Calculations on magnesium volume diffusion in crystalline fcc copper with r²SCAN (remark: this method missed its lab check) yield an energy of substitutional Mg above the most favourable Mg configuration there of 0.00 eV and an energy of substitutional Mg paired with an Cu-site vacancy, relative to the lowest-energy Mg state there of 1.02 eV. With RPBE, we obtain for grain boundary diffusion of Mg along the Σ7 (321)[1̄11] symmetric tilt boundary in fcc Al (remark: the same calculation in r2SCAN missed its lab check) an energy of substitutional Mg above the most favourable Mg configuration there of 0.00 eV, an energy of substitutional Mg paired with an Al-site vacancy, relative to the lowest-energy Mg state there of 0.22 eV and a ΔE_int for Mg (interstitial or interstitialcy, relative to the most stable Mg state there) of 0.30 eV.